DFT results

| compound | symmetry | case | method | nearest-neighbour distance of Ge in the bulk, charge state -1 [Å] | Löwdin atomic charge on Ge in the bulk (q = -1) [e] |
|---|---|---|---|---|---|
| indium(III) phosphide | F-43m | Ge_P at the P core of the 90° Shockley partial dislocation, Burgers vector 1/6⟨112⟩, line along ⟨110⟩, glide plane (111), core structure: glide set, with the double-period reconstruction, one defect per 16.7 Å of line | r²SCAN | 2.56 | -0.38 |